With hybrid DFT (HSE06), we obtain for nitrogen on the oxygen site near the interface of a-HfO2 on a-In2O3 (depth in a-In2O3 = 5.5 Å, relative to interface 1) (remark: one site in one model; a metastable level; the glass itself may hold the carrier; includes a wider rearrangement of the stack; a lower state of another sort isn't counted; an unsure charge correction; this method missed its lab check) a +6/+5 CTL referenced to the VBM of amorphous In2O3 of 1.07 eV.